{"formula": "ZnInGaTe4", "sg": "I-4", "case": "at 600 K", "xc": "r2SCAN+rVV10", "3rd-order/2nd-order force ratio in percent for thermal displacements with classical statistics": 28, "percentage of the inverse lifetime of heat-carrying phonons due to four-phonon collisions": 15, "off-diagonal contribution to lattice thermal conductivity in percent": 4}
{"formula": "SrNi3(CO3)4", "sg": "R32, rhombohedral", "case": "for T = 600 K", "xc": "r2SCAN+U", "3rd-order/2nd-order force ratio in percent for thermal displacements with classical statistics": 18, "percentage of the inverse lifetime of heat-carrying phonons due to four-phonon collisions": 47, "off-diagonal contribution to lattice thermal conductivity in percent": 45}
{"formula": "BT4 (BaTi4O9)", "sg": "Pmmn, orthorhombic", "case": "for T = 300 K", "xc": "r²SCAN", "3rd-order/2nd-order force ratio in percent for thermal displacements with classical statistics": 15, "percentage of the inverse lifetime of heat-carrying phonons due to four-phonon collisions": 10, "off-diagonal contribution to lattice thermal conductivity in percent": 29}
{"formula": "barium yttrium oxide (BaY2O4)", "sg": "Pnma, orthorhombic", "case": "for T = 600 K", "xc": "r²SCAN", "3rd-order/2nd-order force ratio in percent for thermal displacements with classical statistics": 21, "percentage of the inverse lifetime of heat-carrying phonons due to four-phonon collisions": 9, "off-diagonal contribution to lattice thermal conductivity in percent": 19}
{"formula": "barium nickel vanadate (BaNi2V2O8)", "sg": "R-3, rhombohedral", "case": "for T = 300 K", "xc": "r2SCAN+U", "3rd-order/2nd-order force ratio in percent for thermal displacements with classical statistics": 16, "percentage of the inverse lifetime of heat-carrying phonons due to four-phonon collisions": 9, "off-diagonal contribution to lattice thermal conductivity in percent": 10}
{"formula": "tetragonal zirconium oxide sulfide", "sg": "P4/nmm, tetragonal", "case": "for T = 300 K", "xc": "r²SCAN", "3rd-order/2nd-order force ratio in percent for thermal displacements with classical statistics": 11, "percentage of the inverse lifetime of heat-carrying phonons due to four-phonon collisions": 3, "off-diagonal contribution to lattice thermal conductivity in percent": 1}
{"formula": "barium strontium magnesium arsenide (BaSrMgAs2)", "sg": "Cmc2_1, orthorhombic", "case": "for T = 300 K", "xc": "r2SCAN+rVV10", "3rd-order/2nd-order force ratio in percent for thermal displacements with classical statistics": 18, "percentage of the inverse lifetime of heat-carrying phonons due to four-phonon collisions": 5, "off-diagonal contribution to lattice thermal conductivity in percent": 4}
{"formula": "WOF3", "sg": "P2_12_12_1, orthorhombic", "case": "for T = 300 K", "xc": "r2SCAN+U", "3rd-order/2nd-order force ratio in percent for thermal displacements with classical statistics": 18, "percentage of the inverse lifetime of heat-carrying phonons due to four-phonon collisions": 13, "off-diagonal contribution to lattice thermal conductivity in percent": 10}
{"formula": "Cu3MoS4", "sg": "P-43m", "case": "at 300 K", "xc": "r²SCAN", "3rd-order/2nd-order force ratio in percent for thermal displacements with classical statistics": 21, "percentage of the inverse lifetime of heat-carrying phonons due to four-phonon collisions": 12, "off-diagonal contribution to lattice thermal conductivity in percent": 3}
{"formula": "indium silicide (InSi23)", "sg": "Pm-3n, cubic", "case": "for T = 300 K", "xc": "r²SCAN", "3rd-order/2nd-order force ratio in percent for thermal displacements with classical statistics": 16, "percentage of the inverse lifetime of heat-carrying phonons due to four-phonon collisions": 10, "off-diagonal contribution to lattice thermal conductivity in percent": 5}
{"formula": "thallium platinum sulfide (TlPt2S3)", "sg": "P-3m1, trigonal", "case": "for T = 600 K", "xc": "r²SCAN", "3rd-order/2nd-order force ratio in percent for thermal displacements with classical statistics": 22, "percentage of the inverse lifetime of heat-carrying phonons due to four-phonon collisions": 20, "off-diagonal contribution to lattice thermal conductivity in percent": 15}
{"formula": "gallium mononitride (GaN)", "case": "for T = 600 K", "xc": "r²SCAN", "3rd-order/2nd-order force ratio in percent for thermal displacements with classical statistics": 20, "percentage of the inverse lifetime of heat-carrying phonons due to four-phonon collisions": 17, "off-diagonal contribution to lattice thermal conductivity in percent": 0.00}
{"formula": "CsGdHgSe3", "sg": "Cmcm", "case": "at 300 K", "xc": "r2SCAN+rVV10", "3rd-order/2nd-order force ratio in percent for thermal displacements with classical statistics": 23, "percentage of the inverse lifetime of heat-carrying phonons due to four-phonon collisions": 15, "off-diagonal contribution to lattice thermal conductivity in percent": 8}
{"formula": "calcium bismuth phosphide (Ca3BiP)", "sg": "Pnma, orthorhombic", "case": "for T = 300 K", "xc": "r2SCAN+rVV10", "3rd-order/2nd-order force ratio in percent for thermal displacements with classical statistics": 19, "percentage of the inverse lifetime of heat-carrying phonons due to four-phonon collisions": 10, "off-diagonal contribution to lattice thermal conductivity in percent": 17}
{"formula": "BeZnSn2As4", "sg": "I-4", "case": "at 300 K", "xc": "r²SCAN", "3rd-order/2nd-order force ratio in percent for thermal displacements with classical statistics": 17, "percentage of the inverse lifetime of heat-carrying phonons due to four-phonon collisions": 10, "off-diagonal contribution to lattice thermal conductivity in percent": 0.00}
{"formula": "calcium monoaluminate (CaAl2O4)", "sg": "P2_1/m, monoclinic", "case": "for T = 600 K", "xc": "r²SCAN", "3rd-order/2nd-order force ratio in percent for thermal displacements with classical statistics": 15, "percentage of the inverse lifetime of heat-carrying phonons due to four-phonon collisions": 7, "off-diagonal contribution to lattice thermal conductivity in percent": 11}